Simulation summary

crystal & symmetry & case & method & remark & surface formation energy [J m⁻²] \\
\hline
Ba2Ir3PtSn4 & #99 & (100)-oriented surface & DFT-PBE & - & 0.76 \\
Lu2HgS4 & #62 & (101)-oriented surface & r2SCAN+rVV10 & - & 0.84 \\
BaGa2SiTe6 & #23 & (310)-oriented surface & r2SCAN+rVV10 & - & 0.31 \\
PtPb & P63/mmc & (11-20) surface & DFT-PBE & - & 0.67 \\
ReO3-type AlF3 & - & (211)-oriented surface, differently terminated & r2SCAN+rVV10 & may be polar & 2.83 \\
Ba2AgGe2 & Cmcm & (010) surface & DFT-PBE & - & 0.22 \\
ThRhBC & P4/nmm & (111) surface & DFT-r2SCAN & - & 1.62 \\
La2LuMg & #225 & (210)-oriented surface & DFT-r2SCAN & - & 0.95 \\
ThAuSi & #187 & (10-12)-oriented surface & DFT-r2SCAN & - & 1.59 \\
ScHf2Po3Te3 & P-31m & (0001) surface & r2SCAN+rVV10 & - & 0.17 \\
ReSiB2P3 & P63mc & (0001) surface & DFT-r2SCAN & may be polar & 2.42 \\
BaZn & #221 & (211)-oriented surface & DFT-PBE & - & 0.47 \\
PdPtIn & #12 & (100)-oriented surface & DFT-r2SCAN & - & 1.23 \\
RbPd2S2 & I4/mmm & (103) surface & DFT-r2SCAN & - & 0.09 \\
SrPtCd & Pnma & (001) surface & DFT-PBE & - & 0.76 \\
MgGa & #88 & (100)-oriented surface & DFT-r2SCAN & - & 0.64 \\
Cs2Zr11NbTe8 & #65 & (001)-oriented surface, differently terminated & DFT-r2SCAN & - & 0.28 \\
Au2Pb & #60 & (110)-oriented surface & DFT-r2SCAN & - & 0.63 \\
ZrTiO4 & #119 & (112)-oriented surface & DFT-r2SCAN & - & 1.08 \\
Hf4CP & #160 & (01-18)-oriented surface & DFT-r2SCAN & - & 1.83 \\
inverse perovskite La3InO & - & (221)-oriented surface & r2SCAN+rVV10 & - & 1.22 \\
AgPb2Se6 & #140 & (001)-oriented surface, differently terminated & r2SCAN+rVV10 & - & 0.49 \\
2H-AlN & - & (21-30)-oriented surface & r2SCAN+rVV10 & - & 2.74 \\
MoGa4 & #229 & (321)-oriented surface & DFT-r2SCAN & - & 1.47 \\